We ran r2SCAN+rVV10 shifted to the HSE06 gap on Tl2Sr(TeO3)2 [C2/m, #12] and found that its refractive index at long wavelengths is 2.10, its electronic permittivity is 4.42, its refractive index at 589 nm is 2.20, its birefringence at long wavelengths is 0.147, its birefringence at 589 nm is 0.164 and its onset of direct absorption at 1 per μm is 2.94 eV.